Computed values

DFT-r2SCAN gives Hf2TiPd3 [Cmmm] a N(E_F) including spin-orbit coupling of 0.73 per eV per atom.